Computed values

LaTa4N6 (Cmcm) was studied in r²SCAN, where its first-neighbor distance r(Ta–N) equals 1.99 Å and its first-neighbor distance r(La–N) equals 2.55 Å.

Within r2SCAN+rVV10, C10H12N4O5S (P1) is found to have a first-neighbor distance r(H–O) of 0.98 Å, a first-neighbor distance r(H–N) of 1.01 Å, a first-neighbor distance r(C–H) of 1.09 Å, a first-neighbor distance r(C–O) of 1.22 Å, a first-neighbor distance r(C–N) of 1.33 Å and a closest C–C contact distance of 1.39 Å.

Sr₄GeTe₅ (I4, no. 79) was studied in r2SCAN+rVV10, where its first-neighbor distance r(Ge–Te) equals 2.76 Å and its first-neighbor distance r(Sr–Te) equals 3.28 Å.

Within r²SCAN, CuMnSnS₄ (Imma, no. 74) is found to have a first-neighbor distance r(Cu–S) of 2.28 Å, a first-neighbor distance r(Mn–S) of 2.48 Å and a first-neighbor distance r(Sn–S) of 2.56 Å.

Within r2SCAN+rVV10, C12H16N6O20Zn (P-1) is found to have a first-neighbor distance r(O–H) of 0.97 Å, a first-neighbor distance r(C–H) of 1.08 Å, a first-neighbor distance r(O–N) of 1.22 Å, a first-neighbor distance r(C–O) of 1.24 Å, a closest C–C contact distance of 1.37 Å and a first-neighbor distance r(Zn–O) of 2.02 Å.

AcScRuO₆ (P312, no. 149) was studied in r²SCAN, where its first-neighbor distance r(Ru–O) equals 1.92 Å, its first-neighbor distance r(Sc–O) equals 2.09 Å and its first-neighbor distance r(Ac–O) equals 2.52 Å.

Within r²SCAN, Ba₂PdGa₃Sn₄ (P4̄m2, no. 115) is found to have a first-neighbor distance r(Ga–Sn) of 2.74 Å, a first-neighbor distance r(Pd–Sn) of 2.78 Å and a first-neighbor distance r(Ba–Pd) of 3.59 Å.

Pd₂Au₂Al (I4/mmm, no. 139) was studied in r²SCAN, where its first-neighbor distance r(Pd–Al) equals 2.57 Å and its first-neighbor distance r(Pd–Au) equals 2.89 Å.